Task: estimate the ωB97M-V/SMD//B3LYP-D4 with no outer waters result for the aqueous conversion of [ZrF5(H2O)]⁻ (octahedral, singlet) to [ZrF5(H2O)2]⁻ (pentagonal bipyramidal, singlet) (balanced by liquid water) (remark: not checked against measurements).
Answer: standard Gibbs energy change at 25 °C 16.5 kJ/mol

Task: estimate the r2SCAN on r2SCAN+rVV10 geometries result for intact adsorbed AlEt3 on pristine TiN(100) (coverage = 0.86/nm2).
Answer: work function with the adsorbate 2.94 eV

Task: estimate the transition-state theory on rev-vdW-DF2//r2SCAN+rVV10 result for the etch step (*O)SiF3 + HCl(g) → *OH + SiClF3(g) (HCl breaking the last Si-O back bond) on single-silanol-terminated (101) surface of α-cristobalite SiO$_{2}$ with a hydroxyl density of 4.9 nm⁻² (lateral cell size: 1.63 nm²) (remark: r2SCAN+rVV10 missed its lab check on barriers).
Answer: log10 of the rate of crossing the barrier in s⁻¹ (from the gas at 1 Torr, per free site, 25 °C) -12.2, log10 of the rate of crossing the barrier in s⁻¹ (from the gas at 1 Torr, per free site, 250 °C) -6.2, log10 of the rate of crossing the barrier in s⁻¹ (from the gas at 1 Torr, per free site, 600 °C) -2.8, log10 of the rate constant of crossing the barrier in s⁻¹ (from the adsorbed state, 25 °C) -8.6, log10 of the rate constant of crossing the barrier in s⁻¹ (from the adsorbed state, 250 °C) 0.1 and log10 of the rate constant of crossing the barrier in s⁻¹ (from the adsorbed state, 600 °C) 4.7

Q: What does DD-r2SCAN give for the Sb$_\text{Al}$ defect in corundum (aluminium oxide) (global-minimum configuration found for each charge state) (remark: the supercell may bias an open shell's anisotropy; not checked against measurements)?
A: The slope of the formation energy with tensile biaxial strain in the (001) plane (charge -1, Fermi level at the valence band top) is -690 meV/% and the slope of the formation energy with tensile strain under uniaxial stress along [100] (charge -1, Fermi level at the valence band top) is -243 meV/%.

Q: What does r2SCAN give for an O atom (bonded to 3 In and 1 Zn; 3.10 Å from the defect) at an O vacancy (charge +2; the missing O was bonded to 1 In, 1 Ga and 2 Zn; nearest metals Ga at 2.4 Å, In at 2.5 Å, Zn at 2.5 Å, Zn at 2.8 Å and Ga at 3.2 Å) in amorphous InGaZnO4 of low density (5.53 g/cm³) (remark: not checked against measurements; a learned potential made the glass; without the cell's charged background, about 0.2 eV higher per unit of positive charge; with the core hole its sign may differ)?
A: The initial-state O 1s binding-energy shift (relative to its element's mean in the defect-free film) is -0.25 eV and the initial-state O 1s binding-energy shift (relative to the same atom without the defect) is 0.25 eV.

Q: What does r2SCAN+rVV10 give for a lone Cu atom on free-standing graphene with a six-atom hole made by deleting a single ring (relaxed adsorption geometry)?
A: The Bader charge of Cu is 0.67 e, the Hirshfeld moment of Cu is 0.03 μB, the net spin moment is 0.96 μB and the shortest Cu-C distance is 1.86 Å.

Q: What does rev-vdW-DF2 give for the transfer of one hydrogen atom from CH$_{3}$OH* to the surface, leaving CH$_{3}$O*, on Mo(110) initially covered with 2.3 Cp rings/nm² (periodic surface cell of 1.75 square nanometres) (remark: not checked against measurements)?
A: The reaction energy (each species adsorbed separately) is -1.53 eV.

Task: estimate the PBEsol ΔSCF on r2SCAN+rVV10 geometries result for an N atom (in C6H18HfN3; bonded to 2 C and Hf, and to Hf of the surface) of the adsorbed product of the step O-H* + Hf(NMe2)4 → O-Hf(NMe2)3* + HNMe2 on hydroxylated monoclinic HfO$_{2}$ (001) facet with 7.6 μ-OH groups per nm² (coverage = 0.95/nm2) (remark: its lab check passed, but had no case like this; the product may have lower forms).
Answer: core-level N 1s binding energy (from the vacuum level of the adsorbate-free surface, calibrated to one measured line) 403.09 eV

Task: estimate the r2SCAN result for Pb-doped antipolar orthorhombic Pbca HfO$_{2}$ with 3.12% Pb on the cation sites and 1.56% charge-compensating O vacancies on the O sites (fully relaxed Hf$_{31}$PbO$_{63}$ supercell, one special quasi-random structure) (remark: not checked against measurements).
Answer: shortest edge of the pseudocubic cell 5.003 Å, middle edge of the pseudocubic cell 5.084 Å and longest edge of the pseudocubic cell 5.245 Å

Task: estimate the r2SCAN+rVV10 result for the reaction Al-O + NH3 → Al-NH2 + H-O of one molecule with one Al-O bond in glassy Zr$_{2}$Al$_{2}$O$_{7}$ (one site chosen for a low-lying TS, bond length 1.83 Å, attacked Al neighbors: 5 O, leaving O neighbors: 2 Al + 1 Zr, angles to the bond: 111°, 127°) (remark: not checked against measurements; a learned potential made the glass; the search is unsure in glasses with a metal).
Answer: energy of the molecule beside the bond before it reacts (relative to the free gas and the empty glass) -0.33 eV

Q: What does harmonic transition-state theory on rev-vdW-DF2 give for CH$_{2}$* → CH* + H* on Hf/N-terminated HfN(100) (remark: this method missed its lab check on barriers; the program warned about an electronic state)?
A: The log10 of the forward rate constant in s⁻¹ (200 °C) is -3.2, the log10 of the forward rate constant in s⁻¹ (300 °C) is -0.4, the log10 of the forward rate constant in s⁻¹ (400 °C) is 1.5 and the log10 of the backward rate constant in s⁻¹ (300 °C, per site at unit coverages) is 4.4.

Task: estimate the RPBE//rev-vdW-DF2 result for the (310) surface of tetragonal copper dialuminide (I4/mcm) (outer planes as cut: Cu2/Al/Al/Al at depths of 0.0/0.3/0.4/1.6 Å, axes: 6.0 × 6.0 × 4.9 Å) (remark: not checked against measurements).
Answer: work function 4.0 eV